DFT results

crystal	space group	case	functional	remark	result
WNi<sub>4</sub>	I4/mmm	lattice fixed to that of WRh<sub>4</sub>	PBEsol+SOC	-	near-Fermi-level density of states (DOS, window half-width ≈ 0.2 eV) 1.770 states/eV per atom; maximum spin magnetic moment on a single atom 0.654 μ_B; maximum absolute site-resolved orbital moment m<sub>orb</sub> 0.078 μ_B
NiAu	P4/nmm	2 GPa	r2SCAN+rVV10	-	near-Fermi-level density of states (DOS, window half-width ≈ 0.2 eV) 0.708 states/eV per atom; mean carrier speed at the Fermi energy 3.387 10⁵ m/s; spin polarization near the Fermi level -62.37 %; maximum spin magnetic moment on a single atom 0.707 μ_B
YNi<sub>2</sub>P<sub>2</sub>	P-3m1	-	DFT-PBEsol	-	near-Fermi-level density of states (DOS, window half-width ≈ 0.2 eV) 0.694 states/eV per atom; directionally averaged bare plasma frequency 4.753 eV; intraband plasma frequency ω<sub>p</sub> (E ∥ ab) 4.797 eV; c-axis unscreened plasma energy 4.664 eV; directionally averaged resistivity–mean free path product 11.13 10⁻¹⁶ Ω m²; resistivity–mean free path product in the basal plane 10.55 10⁻¹⁶ Ω m²
MoGe	Pm-3m	-	HSEsol	-	near-Fermi-level density of states (DOS, window half-width ≈ 0.2 eV) 0.913 states/eV per atom
Ba<sub>2</sub>AuIn<sub>3</sub>	Cm	-	DFT (r2SCAN)	-	near-Fermi-level density of states (DOS, window half-width ≈ 0.2 eV) 0.640 states/eV per atom; directionally averaged bare plasma frequency 2.880 eV; directionally averaged resistivity–mean free path product 24.59 10⁻¹⁶ Ω m²
TiRh<sub>2</sub>Li	P4/mmm	lattice fixed to that of TiRh<sub>2</sub>Zn	DFT (r2SCAN)	-	near-Fermi-level density of states (DOS, window half-width ≈ 0.2 eV) 0.423 states/eV per atom; mean carrier speed at the Fermi energy 5.690 10⁵ m/s; directionally averaged bare plasma frequency 5.479 eV; intraband plasma frequency ω<sub>p</sub> (E ∥ ab) 5.434 eV; c-axis unscreened plasma energy 5.566 eV; directionally averaged resistivity–mean free path product 10.73 10⁻¹⁶ Ω m²
Ba<sub>2</sub>MgSb<sub>2</sub>	P-3m1	-	vdW-DF-cx	-	near-Fermi-level density of states (DOS, window half-width ≈ 0.2 eV) 0.091 states/eV per atom
Na<sub>2</sub>HgBi	Cmcm	lattice fixed to that of Na<sub>2</sub>AuBi	hybrid DFT (HSE06)	doubtful	near-Fermi-level density of states (DOS, window half-width ≈ 0.2 eV) 0.347 states/eV per atom
LuY<sub>4</sub>	I4/m	lattice fixed to that of LaY<sub>4</sub>	DFT (r2SCAN)	-	near-Fermi-level density of states (DOS, window half-width ≈ 0.2 eV) 1.819 states/eV per atom; directionally averaged bare plasma frequency 3.545 eV; intraband plasma frequency ω<sub>p</sub> (E ∥ ab) 3.445 eV; c-axis unscreened plasma energy 3.737 eV; directionally averaged resistivity–mean free path product 12.25 10⁻¹⁶ Ω m²; resistivity–mean free path product in the basal plane 13.02 10⁻¹⁶ Ω m²
ScZrCu<sub>2</sub>Ga<sub>2</sub>	P-6m2	lattice fixed to that of YZrCu<sub>2</sub>Ga<sub>2</sub>	WC	-	near-Fermi-level density of states (DOS, window half-width ≈ 0.2 eV) 0.777 states/eV per atom
MgGa	P-6m2	-	r2SCAN+SOC	-	near-Fermi-level density of states (DOS, window half-width ≈ 0.2 eV) 0.342 states/eV per atom; mean carrier speed at the Fermi energy 12.78 10⁵ m/s
Y<sub>4</sub>PAsBiSb	P2/m	-	r2SCAN+SOC	-	near-Fermi-level density of states (DOS, window half-width ≈ 0.2 eV) 0.140 states/eV per atom